DFT results

According to r2SCAN+U, CoKCs2F6 [Immm] has a mean spins with what they induce (Co) of 4 μB.
At the r2SCAN level, Pb2Pd3Se2 [R-3m] shows a mean Bader charge (Pd) of -0.16 e, a mean Bader charge (Pb) of 0.73 e and a mean Bader charge (Se) of -0.50 e.
According to r2SCAN, PtHoGe2 [Immm] has a nearest neighbours (Ge–Ge) of 2.37 Å, a nearest neighbours (Pt–Ge) of 2.47 Å and a nearest neighbours (Ho–Ge) of 2.98 Å.
At the r2SCAN level, Rb2PO3 [C2/m] shows a computed band gap of 4.57 eV.
At the r2SCAN+rVV10 level, C2H5K2NO5S2 [P21/c] shows an electron mass (along b) of 2.3 m_e, an electron mass (at 3° from a) of 2.5 m_e and an electron mass (at 3° from the normal to the ab plane) of 9.4 m_e.
According to r2SCAN, GaPtV2 [P4/mmm] has a permittivity at 633 nm (ε1) of -1.4 and a permittivity at 633 nm (ε2) of 24.
At the r2SCAN+rVV10 shifted to the HSE06 gap level, ScCe3Tl4S8 [R-3m] shows a refractive index at long wavelengths of 2.48, an electronic permittivity of 6.15, a refractive index at 589 nm of 2.72, a birefringence at long wavelengths of 0.025, a birefringence at 589 nm of 0.032 and an onset of direct absorption at 1 per μm of 2.10 eV.
According to HSE06, Li4MnFe3O8 [C2/m] has a sizes of the largest moments within atomic spheres (Fe) of 4.03 μB, a sizes of the largest moments within atomic spheres (Mn) of 3.35 μB and a sizes of the largest moments within atomic spheres (O) of 0.32 μB.